Q: What does LAK with a full core hole on r2SCAN geometries give for an O atom (neighbours Ga at 1.85 Å (which has 4 O), Ga at 1.94 Å (4 O), Ga at 2.00 Å (5 O), Zn at 2.13 Å (4 O); 3.28 Å from the defect) at an O vacancy (charge +2; the missing O was bonded to 2 Ga and 1 Zn; nearest metals Ga at 2.7 Å, Ga at 3.2 Å, Ga at 3.3 Å, Zn at 3.4 Å and Ga at 3.5 Å) in amorphous Ga-Zn mixed oxide with a molar Ga-to-Zn ratio of 1:1 (remark: such values missed their lab check; a learned potential made the glass; includes a lasting rearrangement of the glass)?
A: The defect-induced shift of the same atom's O K-edge onset is -0.19 eV and the O K-edge XANES centroid shift (same atom, with defect minus without) is 0.53 eV.

Q: What does r2SCAN with half a core hole give for an O atom (neighbours Ga at 1.79 Å (which has 4 O), Zn at 1.92 Å (3 O), Zn at 1.93 Å (4 O); 2.71 Å from the defect) at an O vacancy (charge 0; the missing O was bonded to 1 Ga and 2 Zn; nearest metals Ga at 1.6 Å, Zn at 1.6 Å, Zn at 1.7 Å, Zn at 3.2 Å and Ga at 3.3 Å) in amorphous Ga-Zn mixed oxide with a molar Ga-to-Zn ratio of 1:5 (remark: such values missed their lab check; a learned potential made the glass)?
A: The defect-induced shift of the same atom's O K-edge onset is -0.16 eV and the O K-edge XANES centroid shift (same atom, with defect minus without) is -0.10 eV.

Q: What does r2SCAN with half a core hole give for an O atom (neighbours Ga at 1.88 Å (which has 4 O), Ga at 1.96 Å (5 O), Ga at 2.02 Å (5 O); 2.61 Å from the defect) at an O vacancy (charge +2; the missing O was bonded to 1 In and 2 Ga; nearest metals In at 1.8 Å, Ga at 2.2 Å, Ga at 2.5 Å, In at 3.2 Å and Ga at 3.5 Å) in amorphous In-Ga-Zn oxide (In:Ga:Zn = 1:4:1) (remark: such values missed their lab check; a learned potential made the glass; includes a lasting rearrangement of the glass)?
A: The defect-induced shift of the same atom's O K-edge onset is 0.21 eV and the O K-edge XANES centroid shift (same atom, with defect minus without) is -0.17 eV.

Q: What does r2SCAN with half a core hole give for an O atom (of a hydroxyl; neighbours Ga at 1.90 Å (which has 5 O), Zn at 2.10 Å (4 O), Zn at 2.13 Å (4 O); H at 0.993 Å; 0.99 Å from the defect) at interstitial H (charge +1; as a hydroxyl; nearest metals Ga at 2.3 Å, Zn at 2.4 Å, Zn at 2.5 Å, Zn at 2.5 Å and Ga at 2.9 Å) in low-density amorphous InGaZnO4 (5.53 g/cm³) (remark: such values missed their lab check; a learned potential made the glass)?
A: The defect-induced shift of the same atom's O K-edge onset is 2.54 eV and the O K-edge XANES centroid shift (same atom, with defect minus without) is 1.30 eV.

Task: estimate the r2SCAN with half a core hole result for an O atom (neighbours Ga at 1.93 Å (which has 4 O), Ga at 1.93 Å (4 O), Zn at 1.99 Å (4 O), Zn at 2.20 Å (4 O); 2.36 Å from the defect) at an O vacancy (charge +2; the missing O was bonded to 1 In, 2 Ga and 1 Zn; nearest metals In at 2.2 Å, Ga at 2.3 Å, Ga at 2.3 Å, Zn at 2.4 Å and Ga at 3.2 Å) in a-In–Ga–Zn–O with cation ratio In:Ga:Zn = 1:2:1 (remark: such values missed their lab check; a learned potential made the glass; includes a lasting rearrangement of the glass).
Answer: defect-induced shift of the same atom's O K-edge onset 0.26 eV and O K-edge XANES centroid shift (same atom, with defect minus without) -0.43 eV

Task: estimate the r2SCAN with a full core hole result for a hydroxyl's O at interstitial H (charge +1) in amorphous In-Zn mixed oxide with a molar In-to-Zn ratio of 2:1 (remark: such values missed their lab check; a learned potential made the glass; some sites aren't minima in HSE06; some sites include a lasting rearrangement of the glass).
Answer: avg. O K-edge XAS ΔE_onset (32 sites, ref. same atom without defect) 1.84 eV, shift of the O K-edge absorption threshold with respect to the same atom in the absence of the defect, minimum across 32 sites 1.01 eV, highest value over 32 sites of the oxygen K-edge X-ray absorption onset shift, referenced to the same atom without the defect 2.33 eV, 1σ spread in the O K-edge onset shift across 32 sites 0.32 eV, ΔE_onset(O K-edge), defect minus pristine at the same atom, mean of 5 sites bonded to 2 In 1.69 eV and ΔE_onset at the O K absorption edge (same atom, with defect minus without), mean over the 10 sites with 2 In + 1 Zn coordination 1.91 eV

Task: estimate the r2SCAN with half a core hole result for an O atom (neighbours Zn at 1.89 Å (which has 4 O), Zn at 2.01 Å (4 O), Zn at 2.02 Å (4 O), In at 2.31 Å (5 O); 3.3 Å from the defect) at an O vacancy (charge +2; the missing O was bonded to 2 In and 2 Zn; nearest metals In at 2.1 Å, Zn at 2.4 Å, In at 2.5 Å, Zn at 2.7 Å and Zn at 2.9 Å) in a-In–Ga–Zn–O with cation ratio In:Ga:Zn = 5:1:3 (remark: such values missed their lab check; a learned potential made the glass; includes a lasting rearrangement of the glass).
Answer: defect-induced shift of the same atom's O K-edge onset -0.20 eV and O K-edge XANES centroid shift (same atom, with defect minus without) 0.10 eV

Task: estimate the r2SCAN with a full core hole result for an O atom (of a hydroxyl; neighbours Ga at 1.93 Å (which has 5 O), Ga at 2.11 Å (6 O), In at 2.62 Å (6 O); H at 0.982 Å; 0.98 Å from the defect) at interstitial H (charge +1; as a hydroxyl; nearest metals Ga at 2.4 Å, In at 2.6 Å, Ga at 2.6 Å, In at 2.9 Å and In at 2.9 Å) in a-In–Ga–Zn–O with cation ratio In:Ga:Zn = 3:1:1 (remark: such values missed their lab check; a learned potential made the glass).
Answer: defect-induced shift of the same atom's O K-edge onset 1.73 eV and O K-edge XANES centroid shift (same atom, with defect minus without) 0.75 eV

Task: estimate the r2SCAN with a full core hole result for an O atom (of a hydroxyl; neighbours Ga at 1.89 Å (which has 4 O), In at 2.33 Å (6 O), In at 2.35 Å (6 O); H at 1.003 Å; 1.0 Å from the defect) at interstitial H (charge +1; as a hydroxyl; nearest metals Ga at 2.3 Å, In at 2.4 Å, Ga at 2.6 Å, In at 3.0 Å and In at 3.4 Å) in amorphous In-Ga mixed oxide with a molar In-to-Ga ratio of 2:1 (remark: such values missed their lab check; a learned potential made the glass).
Answer: defect-induced shift of the same atom's O K-edge onset 1.71 eV and O K-edge XANES centroid shift (same atom, with defect minus without) 0.88 eV

Q: What does r2SCAN with half a core hole give for an O atom (neighbours Zn at 1.95 Å (which has 4 O), Zn at 2.05 Å (5 O), In at 2.14 Å (4 O), In at 2.27 Å (6 O); 1.93 Å from the defect) at an O vacancy (charge +2; the missing O was bonded to 1 In and 3 Zn; nearest metals Zn at 2.3 Å, In at 2.3 Å, Zn at 2.6 Å, Zn at 2.7 Å and Zn at 2.7 Å) in amorphous In-Zn mixed oxide with a molar In-to-Zn ratio of 1:3 (remark: such values missed their lab check; a learned potential made the glass)?
A: The defect-induced shift of the same atom's O K-edge onset is -0.27 eV and the O K-edge XANES centroid shift (same atom, with defect minus without) is -0.29 eV.

Task: estimate the r2SCAN with half a core hole result for an O atom (of a hydroxyl; neighbours Ga at 1.84 Å (which has 4 O), In at 2.15 Å (6 O); H at 0.987 Å; 0.99 Å from the defect) at interstitial H (charge +1; as a hydroxyl; nearest metals Ga at 2.2 Å, Ga at 2.5 Å, In at 2.6 Å, Ga at 2.8 Å and Ga at 3.0 Å) in amorphous In-Ga mixed oxide with a molar In-to-Ga ratio of 1:5 (remark: such values missed their lab check; a learned potential made the glass).
Answer: defect-induced shift of the same atom's O K-edge onset 1.81 eV and O K-edge XANES centroid shift (same atom, with defect minus without) 1.35 eV

Q: What does LAK with a full core hole on r2SCAN geometries give for an O atom (of a hydroxyl; neighbours In at 2.16 Å (which has 5 O), In at 2.36 Å (6 O); H at 0.976 Å; 0.98 Å from the defect) at interstitial H (charge +1; as a hydroxyl; nearest metals In at 2.6 Å, In at 2.6 Å, In at 3.0 Å, In at 3.4 Å and In at 3.4 Å) in amorphous In-Ga oxide (In:Ga = 1:1) (remark: such values missed their lab check; a learned potential made the glass)?
A: The defect-induced shift of the same atom's O K-edge onset is 2.26 eV and the O K-edge XANES centroid shift (same atom, with defect minus without) is 0.62 eV.

Task: estimate the r2SCAN with half a core hole result for an O atom (of a hydroxyl; neighbours Ga at 1.89 Å (which has 4 O), Ga at 1.90 Å (4 O); H at 0.991 Å; 0.99 Å from the defect) at interstitial H (charge +1; as a hydroxyl; nearest metals Ga at 2.4 Å, Ga at 2.5 Å, Ga at 2.7 Å, Ga at 3.1 Å and Ga at 3.4 Å) in amorphous Ga-Zn mixed oxide with a molar Ga-to-Zn ratio of 5:1 (remark: such values missed their lab check; a learned potential made the glass; includes a lasting rearrangement of the glass).
Answer: defect-induced shift of the same atom's O K-edge onset 1.79 eV and O K-edge XANES centroid shift (same atom, with defect minus without) 1.26 eV

Task: estimate the r2SCAN with a full core hole result for an O atom (neighbours In at 2.04 Å (which has 5 O), In at 2.12 Å (5 O), In at 2.27 Å (6 O), Zn at 2.35 Å (5 O); 2.58 Å from the defect) at an O vacancy (charge +2; the missing O was bonded to 3 In and 1 Zn; nearest metals Zn at 2.1 Å, In at 2.4 Å, In at 2.5 Å, In at 2.6 Å and In at 3.1 Å) in amorphous In-Zn mixed oxide with a molar In-to-Zn ratio of 5:1 (remark: such values missed their lab check; a learned potential made the glass).
Answer: defect-induced shift of the same atom's O K-edge onset -0.26 eV and O K-edge XANES centroid shift (same atom, with defect minus without) -0.22 eV

Q: What does r2SCAN with half a core hole give for an O atom (neighbours In at 2.01 Å (which has 4 O), Zn at 2.01 Å (4 O), Zn at 2.12 Å (4 O), Zn at 2.27 Å (4 O); 2.29 Å from the defect) at an O vacancy (charge 0; the missing O was bonded to 1 In and 3 Zn; nearest metals Zn at 1.7 Å, Zn at 1.9 Å, Zn at 2.0 Å, In at 2.6 Å and Zn at 3.1 Å) in amorphous In-Zn mixed oxide with a molar In-to-Zn ratio of 1:5 (remark: such values missed their lab check; a learned potential made the glass; it may ionize in a larger cell)?
A: The defect-induced shift of the same atom's O K-edge onset is -0.72 eV and the O K-edge XANES centroid shift (same atom, with defect minus without) is -0.65 eV.

Q: What does r2SCAN with a full core hole give for an O atom (neighbours Ga at 1.89 Å (which has 4 O), In at 2.22 Å (6 O), Zn at 2.25 Å (5 O), In at 2.46 Å (6 O), In at 2.54 Å (4 O); 3.01 Å from the defect) at an O vacancy (charge 0; the missing O was bonded to 1 In, 1 Ga and 1 Zn; nearest metals In at 1.8 Å, Ga at 2.5 Å, Zn at 2.6 Å, Zn at 2.7 Å and In at 3.3 Å) in a-In–Ga–Zn–O with cation ratio In:Ga:Zn = 3:2:1 (remark: such values missed their lab check; a learned potential made the glass; it may ionize in a larger cell)?
A: The defect-induced shift of the same atom's O K-edge onset is -0.60 eV and the O K-edge XANES centroid shift (same atom, with defect minus without) is -0.05 eV.

Q: What does r2SCAN with a full core hole give for an O atom (of a hydroxyl; neighbours Ga at 1.98 Å (which has 4 O), Zn at 2.25 Å (5 O), In at 2.29 Å (6 O); H at 0.975 Å; 0.97 Å from the defect) at interstitial H (charge +1; as a hydroxyl; nearest metals Ga at 2.4 Å, Zn at 2.6 Å, Zn at 2.7 Å, In at 2.7 Å and Ga at 3.0 Å) in a-In–Ga–Zn–O with cation ratio In:Ga:Zn = 2:1:3 (remark: such values missed their lab check; a learned potential made the glass)?
A: The defect-induced shift of the same atom's O K-edge onset is 1.46 eV and the O K-edge XANES centroid shift (same atom, with defect minus without) is 0.52 eV.

Task: estimate the r2SCAN with a full core hole result for an O atom (neighbours Ga at 1.86 Å (which has 4 O), Zn at 2.00 Å (4 O), In at 2.19 Å (5 O), In at 2.57 Å (4 O); 2.23 Å from the defect) at an O vacancy (charge 0; the missing O was bonded to 2 In and 1 Ga; nearest metals In at 1.5 Å, In at 2.0 Å, Ga at 2.1 Å, Ga at 3.2 Å and Zn at 3.4 Å) in amorphous In-Ga-Zn oxide (In:Ga:Zn = 2:1:2) (remark: such values missed their lab check; a learned potential made the glass).
Answer: defect-induced shift of the same atom's O K-edge onset 0.12 eV and O K-edge XANES centroid shift (same atom, with defect minus without) -0.21 eV

Task: estimate the LAK with a full core hole on r2SCAN geometries result for an O atom (of a hydroxyl; neighbours Zn at 2.00 Å (which has 4 O), Zn at 2.05 Å (4 O), Zn at 2.34 Å (5 O); H at 0.981 Å; 0.98 Å from the defect) at interstitial H (charge +1; as a hydroxyl; nearest metals Zn at 2.3 Å, Zn at 2.4 Å, Ga at 2.6 Å, Zn at 2.7 Å and Zn at 3.1 Å) in amorphous Ga-Zn mixed oxide with a molar Ga-to-Zn ratio of 1:2 (remark: such values missed their lab check; a learned potential made the glass; includes a lasting rearrangement of the glass).
Answer: defect-induced shift of the same atom's O K-edge onset 1.50 eV and O K-edge XANES centroid shift (same atom, with defect minus without) 0.76 eV

Task: estimate the r2SCAN with half a core hole result for an O atom (neighbours Ga at 1.91 Å (which has 4 O), Zn at 2.03 Å (4 O), In at 2.11 Å (4 O), In at 2.22 Å (5 O); 2.43 Å from the defect) at an O vacancy (charge +2; the missing O was bonded to 2 In, 1 Ga and 1 Zn; nearest metals In at 2.0 Å, Zn at 2.3 Å, Ga at 2.3 Å, In at 2.7 Å and In at 3.4 Å) in a-In–Ga–Zn–O with cation ratio In:Ga:Zn = 4:2:3 (remark: such values missed their lab check; a learned potential made the glass; the structure isn't a minimum in HSE06).
Answer: defect-induced shift of the same atom's O K-edge onset 0.35 eV and O K-edge XANES centroid shift (same atom, with defect minus without) 0.15 eV

Q: What does LAK with a full core hole on r2SCAN geometries give for an O atom (of a hydroxyl; neighbours Zn at 1.99 Å (which has 4 O), Ga at 2.01 Å (4 O), Zn at 2.25 Å (4 O); H at 0.992 Å; 0.99 Å from the defect) at interstitial H (charge +1; as a hydroxyl; nearest metals Zn at 2.4 Å, Ga at 2.4 Å, Zn at 2.6 Å, In at 2.7 Å and Ga at 3.3 Å) in a-In–Ga–Zn–O with cation ratio In:Ga:Zn = 1:1:4 (remark: such values missed their lab check; a learned potential made the glass; includes a lasting rearrangement of the glass)?
A: The defect-induced shift of the same atom's O K-edge onset is 1.98 eV and the O K-edge XANES centroid shift (same atom, with defect minus without) is 0.76 eV.

Task: estimate the LAK with a full core hole on r2SCAN geometries result for an O atom (neighbours Ga at 1.94 Å (which has 5 O), Zn at 2.04 Å (4 O), Zn at 2.13 Å (4 O), In at 2.16 Å (4 O); 2.65 Å from the defect) at an O vacancy (charge 0; the missing O was bonded to 3 In and 1 Zn; nearest metals In at 1.8 Å, In at 2.0 Å, Zn at 2.1 Å, In at 2.6 Å and Ga at 3.3 Å) in a-In–Ga–Zn–O with cation ratio In:Ga:Zn = 2:1:1 (remark: such values missed their lab check; a learned potential made the glass).
Answer: defect-induced shift of the same atom's O K-edge onset -0.48 eV and O K-edge XANES centroid shift (same atom, with defect minus without) -0.15 eV